Calculated properties

We ran r2SCAN+U on Li₄FeW₃O₁₂ [P2, no. 3] and found that its W–O nearest-neighbor distance is 1.81 Å, its Li–O nearest-neighbor distance is 1.87 Å and its Fe–O nearest-neighbor distance is 2.05 Å.
We ran r2SCAN+rVV10 on C₃₂H₁₆F₁₂N₆O₄S₈Zn [P-1, no. 2] and found that its Zn–O nearest-neighbor distance is 2.07 Å.
When Ca₂CoNbO₆ [P2₁/m, no. 11] is calculated with r2SCAN+U, the Co–O nearest-neighbor distance is 1.96 Å, the Nb–O nearest-neighbor distance is 1.97 Å and the Ca–O nearest-neighbor distance is 2.33 Å.
When SrCaIr2 [Amm2] is calculated with r2SCAN, the shortest Ir–Ir bond length is 2.39 Å, the Ca–Ir nearest-neighbor distance is 2.94 Å and the Sr–Ir nearest-neighbor distance is 3.02 Å.
When K₃BrF₂ [Immm, no. 71] is calculated with r2SCAN+rVV10, the K–F nearest-neighbor distance is 2.53 Å and the K–Br nearest-neighbor distance is 3.36 Å.
We ran r2SCAN on CaRuGa [P4/nmm, no. 129] and found that its Ru–Ga nearest-neighbor distance is 2.48 Å and its Ca–Ru nearest-neighbor distance is 3.00 Å.
When Mg₂TiPd₃ [P4/mmm, no. 123] is calculated with r2SCAN, the Ti–Pd nearest-neighbor distance is 2.68 Å and the Mg–Pd nearest-neighbor distance is 2.74 Å.
When Ba₃Pt₃Ga₈ [Immm, no. 71] is calculated with r2SCAN, the Pt–Ga nearest-neighbor distance is 2.49 Å and the Ba–Pt nearest-neighbor distance is 3.15 Å.